Calculated properties

PBEsol gives a 2D slab of Ta3Te4S2 (remark: doubtful: the cell and its end members may not have kept one structure) a ΔE_mix vs. isostructural 2D TaS2 and 2D TaTe2 of 8.373 meV/atom.